Simulation summary

At the r2SCAN+rVV10 level, a surface O atom (bonded to 2 Al, and to Al of the adsorbate; accepting an H bond from O; level with the adsorbate-free surface's top heavy atom) beside the adsorbed product of the step O-H* + AlMe2(OiPr) → O-AlMe(OiPr)* + CH4 on hydroxylated α-Al2O3(0001) surface with 15.3 bridging OH groups per nm² (coverage 0.73 per nm²) (remark: the product may have lower forms) shows a shortest bond length O-Al of 1.80 Å, a longest bond length O-Al of 1.90 Å, a bond length O-Al (to the adsorbate) of 1.77 Å and a hydrogen-bond length from H to its acceptor (accepted from O) of 2.22 Å.